First-principles data

| compound | space group | case | method | result |
|---|---|---|---|---|
| Sc3Zr4S7 | P-6, no. 174 | - | r2SCAN+rVV10 | maximum local moment m_max 0.20 μB; saturation magnetization 0.00 T; absolute value of the spin polarization at EF 0.00 %; E(lowest non-FM order) − E(FM) -10 meV per magnetic atom |
| YIn3O3 | P3, no. 143 | - | r2SCAN | density 6.36 g/cm3; decomposition energy (negative if stable) 50 meV atom⁻¹; cohesive energy Ec 4.83 eV atom⁻¹; density of states at the Fermi energy 0.13 per eV per atom |
| Cu3In2Ga3P2S6 | I-43m, no. 217 | (211) face | r2SCAN+rVV10 | surface energy σ 0.97 J/m² |
| Ba2CuZrN3 | P4/nmm, no. 129 | - | r2SCAN | magnetization M 0.00 Bohr magnetons per atom |
| Si6B7P7H36 | R3, no. 146 | - | r2SCAN | atomic volume 44.2 Å^3/atom |
| Pd2AuGaO5 | Pm, no. 6 | - | r2SCAN | atomic volume 12.4 Å^3/atom |
| Na2CuCoSe2 | Pmma, no. 51 | - | r2SCAN | maximum local moment m_max 1.91 μB; saturation magnetization 0.00 T; absolute value of the spin polarization at EF 0.00 %; E(lowest non-FM order) − E(FM) -12 meV per magnetic atom |
| Rh2NbSn | I4/mmm, no. 139 | - | r2SCAN | shear modulus 66.8 GPa; Young's modulus of elasticity 181 GPa |
| Be3SiB2 | Pnma | (301) surface | r2SCAN | surface energy σ 1.73 J/m² |
| V2CS2 | R-3m | - | r2SCAN | density 4.19 g/cm3; decomposition energy (negative if stable) 256 meV atom⁻¹; cohesive energy Ec 5.37 eV atom⁻¹; density of states at the Fermi energy 0.22 per eV per atom |
| RbSnSb | P63mc, no. 186 | - | r2SCAN | atomic volume 39.2 Å^3/atom |
| BaYCuFeO5 | P4mm | - | r2SCAN+U | atomic volume 12.9 Å^3/atom |
| Bi2VO4 | I4/mmm | - | r2SCAN+U+rVV10 | maximum local moment m_max 1.75 μB; saturation magnetization 0.00 T; absolute value of the spin polarization at EF 0.00 %; E(lowest non-FM order) − E(FM) -7 meV per magnetic atom |
| LiMnAs | P4/nmm, no. 129 | - | r2SCAN+rVV10 | shear modulus 33 GPa; Young's modulus of elasticity 78 GPa |
| MoFeSi | Pnma, no. 62 | - | PBEsol | magnetization M 0.00 Bohr magnetons per atom |
| Zn5CN2 | P2221, no. 17 | - | r2SCAN+rVV10 | atomic volume 13.5 Å^3/atom |
| Ba6CeO8 | Fm-3m | - | HSE06 | theoretical VBM–CBM gap 4.20 eV |
| LiTi2(PO4)3 | R-3c | (10-14) surface | r2SCAN | surface energy σ 0.80 J/m² |
| HgAuBr3 | Cm, no. 8 | - | r2SCAN+rVV10 | magnetization M 0.00 Bohr magnetons per atom |
| Cu3AlP2 | Pmm2, no. 25 | - | r2SCAN+rVV10 | atomic volume 15.3 Å^3/atom |
| YBeVO4 | P21/m, no. 11 | - | r2SCAN | density 4.84 g/cm3; decomposition energy (negative if stable) 139 meV atom⁻¹; cohesive energy Ec 6.49 eV atom⁻¹ |
| MoAu5P4 | P21/m, no. 11 | - | r2SCAN+rVV10 | density 10.85 g/cm3; decomposition energy (negative if stable) 69 meV atom⁻¹; cohesive energy Ec 4.08 eV atom⁻¹; density of states at the Fermi energy 0.24 per eV per atom |
| GaGe | Imm2 | - | r2SCAN | heat of formation 0.07 eV atom⁻¹ |
| GeSi2N4 | P-3, no. 147 | - | r2SCAN | density 3.99 g/cm3; decomposition energy (negative if stable) 12 meV atom⁻¹; cohesive energy Ec 5.52 eV atom⁻¹ |